First-principles data

crystal, symmetry, case, theory, IP [eV]
PbSnSe2, P4/nmm, "(100) surface, 6.5 Å film", HISS, 4.62
rhombohedral Ga₂Al₂BAs₅(112̄0), No. 160, film thickness 3.9 Å, WC, 5.28
β-CsBiS₂(001), -, film thickness 7.2 Å, HSE06, 4.82
PbGeTeO6, P312, "(11-20) surface, 5.1 Å film", HISS+SOC, 8.27
tetragonal ordered Ga₀.₈Al₀.₂Sb(100), No. 82, film thickness 19.4 Å, HSE06, 5.07
trigonal Cd₂ZnSe₃(112̄0), No. 156, film thickness 10.5 Å, r²SCAN+rVV10, 5.95
tetragonal RbMgSb(100), No. 129, film thickness 12.1 Å, PBEsol, 3.52
orthorhombic CuGe₂P₃(100), No. 44, film thickness 7.6 Å, r²SCAN, 5.14